Calculated properties

| formula | space group | system | functional | remark | result |
|---|---|---|---|---|---|
| Au₄BaSr | Immm | (100) surface plane, 9.5 Å film | r²SCAN+SOC | doubtful | DOS within ~0.2 eV of E_F 0.304 states/eV per atom |
| Nb4Ru5Ir | P-1 | - | r²SCAN+SOC | - | DOS within ~0.2 eV of E_F 0.602 states/eV per atom |
| CN₃Ti₂Zr₂ | R3m | (112̄0) surface plane, 7.8 Å film | r²SCAN | - | DOS within ~0.2 eV of E_F 0.395 states/eV per atom |
| SrNiSi2 | R3m | - | mBEEF | - | DOS within ~0.2 eV of E_F 0.276 states/eV per atom; ⟨v_F⟩ 5.245 10⁵ m/s |